Calculated properties

[PET-OMAD-S (machine-learned potential)] MgLa2Hg3 (P4/mmm): shear modulus (VRH average) = 15.04 GPa, E_Hill = 41.14 GPa, single-crystal elastic constant C11 = 53.85 GPa, single-crystal elastic constant C12 = 45.95 GPa, single-crystal elastic constant C13 = 49.32 GPa, single-crystal elastic constant C33 = 84.97 GPa
[PET-OMat-S (machine-learned potential)] C6Si5Sn (P1): shear modulus (VRH average) = 136.4 GPa, E_Hill = 323.9 GPa, Γ-point frequency of the computational cell's topmost phonon branch = 942.4 cm^-1, formation energy referenced to the Imm2 phases of SiC and SnC = 63.98 meV per atom, ν_VRH = 0.188, polycrystalline P-wave velocity = 9.556 km s⁻¹